{"formula": "zinc-blende mercury selenide (110) surface", "sg": "F-43m, No. 216", "case": "8.9 Å thin film", "xc": "PBE+D3(BJ)", "remark": "doubtful: it includes the strain energy of another functional's geometry", "surface energy [J/m2]": 0.29}